## Sc3Ni2Ag (P4/mmm)
mBEEF results
mean density of states in a window of roughly ±0.2 eV centred on EF: 0.684 states/eV per atom

## La2Ni3 (Cmce), -1% uniaxial strain along [001]
MS2 results
mean density of states in a window of roughly ±0.2 eV centred on EF: 0.819 states/eV per atom

## Sr2PtZn (R3m)
optB86b-vdW results
mean density of states in a window of roughly ±0.2 eV centred on EF: 0.566 states/eV per atom

## Ni2CuGa (P4/mmm)
LDA results
mean density of states in a window of roughly ±0.2 eV centred on EF: 0.286 states/eV per atom

## Ag4CaBi2 (C2/m)
mTASK results
mean density of states in a window of roughly ±0.2 eV centred on EF: 0.120 states/eV per atom

## Pd5Ag2Te (I4mm), -1.2% [001] uniaxial strain
rSCAN results
mean density of states in a window of roughly ±0.2 eV centred on EF: 0.406 states/eV per atom

## ε-W2C
LDA results
mean density of states in a window of roughly ±0.2 eV centred on EF: 0.580 states/eV per atom

## Hf2S (P63/mmc), -1.6% [1-100] uniaxial strain
r²SCAN results
remark: doubtful
mean density of states in a window of roughly ±0.2 eV centred on EF: 0.439 states/eV per atom

## SrAgAl (P-62m)
r²SCAN+SOC results
mean density of states in a window of roughly ±0.2 eV centred on EF: 0.518 states/eV per atom

## MoCo2Pt (P4/mmm)
optB86b-vdW+SOC results
mean density of states in a window of roughly ±0.2 eV centred on EF: 1.315 states/eV per atom
maximum local spin moment: 0.209 μB
largest orbital moment magnitude on any atom: 0.011 μB

## Na2LiFeH6 (P-3m1)
MN15-L results
mean density of states in a window of roughly ±0.2 eV centred on EF: 0.459 states/eV per atom
electron spin polarization in an energy window around EF: -100 %
maximum local spin moment: 1.319 μB

## PtS2F2 (C2/m), at 3 gigapascals
r²SCAN+rVV10 results
mean density of states in a window of roughly ±0.2 eV centred on EF: 0.409 states/eV per atom

## Ru4NiAl5 (C2/m), +3% [010] uniaxial strain
PBEsol results
mean density of states in a window of roughly ±0.2 eV centred on EF: 0.542 states/eV per atom
total energy per atom referenced to zero strain: 10.51 meV/atom
uniaxial tensile stress (negative in compression): 8.657 GPa

## γ-MoC
r²SCAN results
mean density of states in a window of roughly ±0.2 eV centred on EF: 0.196 states/eV per atom
average electron speed at the Fermi level: 5.822 10⁵ m/s

## Y4ZrN5 (I4/m)
PBEsol results
mean density of states in a window of roughly ±0.2 eV centred on EF: 0.143 states/eV per atom

## Zr3Hf3GeSi2 (P-62m)
GAM results
mean density of states in a window of roughly ±0.2 eV centred on EF: 0.437 states/eV per atom